Simulation summary

| compound | space group | functional | result |
|---|---|---|---|
| Pd₉Fe₂Ti | P4/mmm, no. 123 | r2SCAN meta-GGA | ρ × λ (worst axis) 30.4 ×10⁻¹⁶ Ω m²; transport spin polarisation 42 % |
| AlGaAg₂Sr | P4/nmm, no. 129 | r2SCAN meta-GGA | ρ × λ (worst axis) 23.0 ×10⁻¹⁶ Ω m² |
| Mn₁₂Ca₂P₇ | P-6, no. 174 | r2SCAN meta-GGA | ρ × λ (worst axis) 57.7 ×10⁻¹⁶ Ω m²; transport spin polarisation -14 % |
| Ru₆Nb₅Ta | Cmmm, no. 65 | r2SCAN meta-GGA | ρ × λ (worst axis) 9.16 ×10⁻¹⁶ Ω m² |